Simulation summary

Crystal	System	Theory	Remark	Result
bixbyite Sc2O3	H_i, lowest-energy structure taken separately for each charge	HSE06	not checked against measurements	change in defect formation energy at -1.5% volumetric strain under hydrostatic deformation, charge state +1, Fermi level at the VBM 44 meV; change in defect formation energy at +1.5% volumetric strain under hydrostatic deformation, charge state +1, Fermi level at the VBM -44 meV; change in defect formation energy at -2% biaxial strain in the (001) plane, most favorable orientation, charge state +1, Fermi level at the VBM 54 meV; change in defect formation energy at +2% biaxial strain in the (001) plane, most favorable orientation, charge state +1, Fermi level at the VBM -9 meV; change in defect formation energy at -1% strain under uniaxial stress along [110] for charge state +1, most favorable orientation, Fermi level at the VBM 4 meV; change in defect formation energy at +1% strain under uniaxial stress along [110] for charge state +1, most favorable orientation, Fermi level at the VBM -11 meV
pristine (100) surface of TiN	reaction [C6H6N]* + Ru(dmbd)(CO)3 → [C6H6N]Ru(dmbd)(CO)2* + CO (Ru(dmbd)(CO)3 = tricarbonyl(2,3-dimethylbutadiene)ruthenium) at a full inhibitor layer of aniline (bound by aniline → C6H6N* + ½ H2; 4.5 per nm²), less one molecule per cell,, cell footprint 1.78 nm²	rev-vdW-DF2//r2SCAN+rVV10	not checked against measurements; an unconfirmed saddle	ΔE_TS (vs. separated reactants) 2.06 eV; ΔE‡ (from the adsorbed state) 2.32 eV
clean Ir(111) surface	C atom (bonded to F, and to 3 Ir of the surface) of intact adsorbed CF, surface coverage 0.98 nm⁻²	r2SCAN ΔSCF on r2SCAN+rVV10 geometries	its lab check passed, but had no case like this	C 1s binding energy (referenced to the Fermi level, calibrated to one measured line) 285.66 eV
gas-phase reaction InCl2(O2CH) → InHCl2 + CO2	-	ωB97M-V//PBE0-D3(BJ)	not checked against measurements	molar enthalpy of reaction, Δ_rH_m, at 298 K 69.5 kJ/mol; Δ_rG (298 K, 1 bar) 24 kJ/mol; Δ_rG (500 K, 1 bar) -9 kJ/mol; Δ_rG (700 K, 1 bar) -41 kJ/mol
fluorinated α-Al2O3(0001), with 15.3 F per nm²	reaction Al* + 3 F* + 2 H2O(g) → Al vacancy + AlF(OH)2(g) + 2 HF(g) at a top Al atom (originally bonded to 3 O and 3 F), 1.37 nm² cell	rev-vdW-DF2//r2SCAN+rVV10	r2SCAN+rVV10 missed its lab check on which materials etch	net reaction energy per atom removed 4.92 eV
gaseous Rh(hfac)(C2H4)2⁺	doublet, cation of: bis(ethylene)(hexafluoroacetylacetonato)rhodium	ωB97X-D3(BJ)	-	E_ZPE 4.874 eV
amorphous multicomponent oxide with In, Ga and Zn cations in a mole ratio of 2:1:1	O atom (bonded to 4 In; 2.79 Å from the defect) at interstitial H (charge -1; as H on metal; nearest metals In at 1.7 Å, Zn at 2.3 Å, Ga at 3.0 Å, In at 3.4 Å and In at 3.4 Å)	r2SCAN	such values missed their lab check; a learned potential made the glass; usually not the lowest form at this charge	oxygen-17 quadrupolar coupling C_Q -1.98 MHz; η (EFG) 0.59
OH-terminated SiO2(101) (α-cristobalite, single silanols, 4.9 OH nm⁻²)	etch step (*O)2SiF2 + H2(g) → (*O)SiHF2 + *OH (H2 breaking the Si-O back bond; once the site has reacted with 1 HF), computational cell spanning 1.63 nm² in the surface plane	r2SCAN+rVV10	-	outward dipole moment of the cell with the products adsorbed, relative to the unreacted surface 0.20 e Å